Calculated properties

Mg2Ga2AlVS6Se2 (space group Cm)
functional: HSE06
strong-absorption onset (α = 10 μm⁻¹): 4.159 eV
reflectivity at 589 nm: 16.40 %
589 nm refractive index: 2.361
extinction coefficient at 589 nm: 0.001
193 nm refractive index: 2.596
extinction coefficient at 193 nm: 1.013

TiOBr (space group Pmmn), Se substituting for Br, 1 in 8
functional: LDA
DOS near EF (about ±0.4 eV): 0.666 states/eV per atom

CuBSSe (space group Cc), (010) surface, 3.6 Å film
functional: HISS
E_vac − E_VBM: 6.7 eV

MnIr3Al2 (space group P-3m1)
functional: SCAN+rVV10
net spin moment: 0.7 Bohr magnetons per atom

Ba4Bi4GeSn (space group #8)
functional: PET-OMat-S+D3(BJ) (machine-learned potential)
bulk modulus K: 30 GPa

TiAgCuAl9 (space group P4mm), neutral Al vacancy (next to 2 Ag, 8 Al and 2 Cu), 24-atom cell, from the pure elements
functional: r2SCAN
remark: doubtful
formation enthalpy: 0.4 eV

AuNb8 (space group #139), (110) surface plane, 6.8 Å film
functional: r2SCAN
DOS near EF (about ±0.2 eV): 1.210 states/eV per atom

potassium aurate (space group #63), (100) surface plane, 4.3 Å film
functional: WC
remark: doubtful: it includes the strain energy of another functional's geometry
surface energy γ: 0.2 J/m^2

SrMgPtGa2 (space group C2)
functional: r2SCAN
DOS near EF (about ±0.4 eV): 0.465 states/eV per atom

Ag6SnZn6 (space group #12), Cd replacing Ag (CdAg) (site 3 of 3), 1 in 12
functional: HSE12
DOS near EF (about ±0.4 eV): 0.202 states/eV per atom

InIrO4 (space group #13), (001) surface plane, 7.9 Å film
functional: r2SCAN
mean NN distance: 1.940 Å
film thickness (nucleus to nucleus): 7.086 Å
closest atom–atom distance: 1.810 Å

Sr2IrInO6 (space group C2/m), neutral O vacancy (4-fold site), 30-atom cell, from the pure elements
functional: vdW-DF2
remark: doubtful: it includes the strain energy of another functional's geometry
formation enthalpy: 3.1 eV

RuV4W (space group #123)
functional: PBEsol
remark: without LO-TO splitting
highest optical phonon frequency at Γ: 336 cm^-1

As4La2Ni3Pt (space group #21)
functional: PBEsol
DOS near EF (about ±0.4 eV): 0.490 states/eV per atom

BiRuSb (space group #14), (010) surface plane, 6.8 Å film
functional: r2SCAN
remark: doubtful: the gap is so narrow that the bands may be crossed or inverted
computed Eg (direct): 0.078 eV

MoNi4Si4Ti3 (space group #6), neutral Ti on the Ni site (TiNi) (site 1 of 4), 24-atom cell, from the pure elements
functional: SevenNet-l3i5 (machine-learned potential)
formation enthalpy: 1.2 eV